DFT results

gaseous [(LiI)2]⁻, doublet, rearranged, anion of: lithium iodide dimer by ωB97X-D3(BJ) → lowest Hirshfeld spin population on one I atom 0.00, highest Hirshfeld spin population on one I atom 0.04
gaseous SiClI3⁺, doublet, rearranged, cation of: chlorotriiodosilane by ωB97X-D3(BJ) → lowest Hirshfeld spin population on one I atom -0.01, highest Hirshfeld spin population on one I atom 0.50
gaseous GeMeI3⁻, doublet, anion of: triiodo(methyl)germane by ωB97X-D3(BJ) → lowest Hirshfeld spin population on one I atom 0.21, highest Hirshfeld spin population on one I atom 0.22
gaseous RhOI2⁺, triplet, rearranged, cation of: diiodooxorhodium by ωB97X-D3(BJ) → lowest Hirshfeld spin population on one I atom -0.01, highest Hirshfeld spin population on one I atom 0.03